bond-breaking step that turns adsorbed SiI₂ into adsorbed SiI plus iodine adatom on Si/Ti-terminated Ti₅Si₃(0001) | RPBE//rev-vdW-DF2 (remark: the program warned about an electronic state; further bonds break past the saddle) | activation barrier from the adsorbed reactant 1.06 eV | energy of the transition state relative to the gas-phase reactant -1.74 eV
reaction Co(tmeda)Cl2* → Co(CH3N(CH2)CH2CH2N(CH3)CH3)Cl2* + H* on Co/Si-terminated CoSi2(110), tmeda: tetramethylethylenediamine | rev-vdW-DF2 (remark: this method missed its lab check) | activation barrier from the adsorbed reactant 1.19 eV | energy of the transition state relative to the gas-phase reactant -1.26 eV